crystal & symmetry & case & theory & remark & result \\
\hline
amorphous In-Ga oxide (In:Ga = 1:2) & - & O atom (bonded to 3 Ga; to 1 In and 2 Ga without the defect; 2.36 Å from the defect) at an O vacancy (charge +2; the missing O was bonded to 1 In and 2 Ga; nearest metals Ga at 2.1 Å, Ga at 2.4 Å, Ga at 2.8 Å, In at 3.2 Å and Ga at 3.4 Å) & DFT (r2SCAN) & such values missed their lab check; a learned potential made the glass; includes a lasting rearrangement of the glass & ¹⁷O quadrupole coupling C_Q (eQV_zz/h) 6.48 MHz; electric field gradient asymmetry parameter 0.47 \\
hydroxylated α-cristobalite SiO$_2$(101) (single silanols, 4.9 OH/nm²) & - & C atom (in C4H12NO3Si; bonded to H, N, O and C) of the adsorbed product of the step O-SiH2(NEt2)* + O3 → O-SiH2(NEtCHMe-OOOH)* (earlier: SiH2(NEt2)2 binds at O-H and loses NEt2 as HNEt2), 0.61 nm⁻² coverage & r²SCAN ΔSCF on r²SCAN+rVV10 geometries & not checked against measurements; the product may have lower forms & C 1s XPS binding-energy shift from gaseous BDEAS C bonded to 2 H, N and C 1.90 eV; initial-state part of the C 1s shift (relative to C bonded to 2 H, N and C in gaseous SiH2(NEt2)2) 2.58 eV; final-state (screening) part of the C 1s shift (relative to C bonded to 2 H, N and C in gaseous SiH2(NEt2)2) -0.68 eV \\
nitrogen on the oxygen site near the interface of a-Al$_2$O$_3$ on a-InGa$_3$Zn$_2$O$_8$ & - & site with 1 Al, 1 Ga and 1 Zn neighbors in amorphous InGa$_3$Zn$_2$O$_8$, 0.2 Å away from interface 1 & hybrid DFT (HSE06) & one site in one model & total spin magnetization in charge state +3 2 μ_B; shortest bond distance from the N atom, to a neighbouring O, charge state +3 1.233 Å; IAO charge of the N atom, charge state +3 -0.25 e; maximum Hirshfeld spin moment on a single atom (N), charge state +3 1.05 μ_B \\
F-modified α-Al$_2$O$_3$(0001) (O → 2 F, 5.1 nm⁻², from the bare surface) & - & recoil ejection of AlF from the surface, one trajectory at a recoil energy of 16.07 eV, collective outward-normal kick to AlF including bridging ligands, 2 Al-O, 2 Al-F and 1 F-Al surface bonds, Al 1.70 Å below the highest atom, 1.37 nm² cell, 0 K & r²SCAN molecular dynamics & - & potential energy gained by the system at time 76.22 fs 10.59 eV; potential energy gained by the system at time 92.31 fs 11.57 eV; potential energy gained by the system at time 114.27 fs 12.33 eV; potential energy gained by the system at time 153.56 fs 11.60 eV \\
wurtzite GaN & P63mc & B on Ga's site next to interstitial Be, charge 0, C1 but nearly Cs symmetry, local vibrational mode: the 3rd highest of 13 & HSE06 at r²SCAN's lattice & - & vibrational frequency in the harmonic approximation 940 cm⁻¹ \\
single Cu adatom at an Sn-substituted A-type step of Cu(111), with every second edge atom replaced by Sn & - & - & transition-state theory on PBEsol with r²SCAN+rVV10's prefactor & the same calculation in r2SCAN+rVV10 missed its lab check on barriers; the adatom is metastable, as it's lower once it enters or rearranges the surface; the added element's arrangement is assumed; the prefactor is assumed, and may be tenfold off; only a scale, as the barrier is under 3 kT & single-path rate of terrace migration by hopping at 25 °C 2.2e+11 s⁻¹; single-path rate of terrace migration by hopping at 100 °C 3.8e+11 s⁻¹; single-path rate of terrace migration by hopping at 250 °C 7e+11 s⁻¹; single-path rate of terrace migration by hopping at 400 °C 9.9e+11 s⁻¹ \\
Si-doped BAs (F-43m, 3.12% of B sites substituted, 1.1×10²¹ cm⁻³) & - & non-SOC calculation, ordered array of neutral impurities, host at its undoped r2SCAN lattice constants & HSE06 on r²SCAN geometries & this method missed its lab check & rigid-band conductivity effective mass of the pure host at the same free-electron density 0.368 m₀; unscreened Drude plasma frequency of the pure host with equivalent rigid-band electron doping 2.07 eV \\
inward diffusion of S at the Si-terminated IrSi(011) surface & - & axes b < a < c, 1.3 S atoms/nm², from its most stable site on the surface to that up to 2.15 Å deep & rev-vdW-DF2 & not checked against measurements; a whole plane shifted sideways, so it may depend on the slab's size; a lower route may have been missed; the saddle leads to a state with a displaced host atom & overall activation energy (no ZPE) 4.24 eV; zero-point energy correction to the barrier -0.01 eV; preexponential factor A at 300 °C 3.9e+12 s⁻¹ \\
gas-phase dissociation Zr(NMe2)3(O2CH)⁺ → Zr(NMe2)2(O2CH)⁺ + NMe2 & - & - & ωB97M-V//ωB97X-D3(BJ) & not checked against measurements & reaction energy for dissociation at 0 K 2.10 eV \\
rutile TiO$_2$ & - & Y dopant on a Ti site, spin-polarized, total moment 1 μB at charge state 0 and 0 μB at charge state -1 & hybrid DFT (HSE06) & depends on the cell's size; the host itself traps this carrier about as well & (0/1-) charge transition level above the VBM 0.29 eV; (0/1-) charge transition level below the CBM 3.13 eV \\
CuAu-I ordered InGaAs2 & P-4m2 & C on As's site next to interstitial H, In and Ga in alternate (001) planes (the real alloy is mostly random), charge 0, Cs symmetry, atom: the defect's H, with 1 C as neighbours & DFT (r2SCAN) & the structure may be metastable in r2SCAN & largest principal self-force constant with all other atoms frozen 28.0 eV/Å²; self-force constant along the middle principal axis with the rest of the lattice frozen 2.28 eV/Å²; on-site force constant along the softest direction (all other atoms fixed) 1.84 eV/Å²; ΔZPE (H − D, harmonic approximation) 75 meV \\
MgO & Fm$\bar{3}$m & Sc–Ti defect pair (Sc$_{\mathrm{Mg}}$–Ti$_{\mathrm{Mg}}$), charge +1, spin 1, about C2v symmetry, nucleus: Sc with 6 O at 2.10 to 2.13 Å, part of the defect, 2.88 Å from the atom with the most spin & hybrid DFT (HSE06) & transition-metal guests' couplings missed their lab check & smallest-magnitude principal value of the ⁴⁵Sc hyperfine tensor -4.82 MHz; scandium-45 principal hyperfine parameter of second-largest magnitude -9.47 MHz; eigenvalue of the hyperfine matrix A(⁴⁵Sc) with the largest absolute value -15.6 MHz; core-polarisation contribution to A$_{iso}$(⁴⁵Sc) -10.0 MHz \\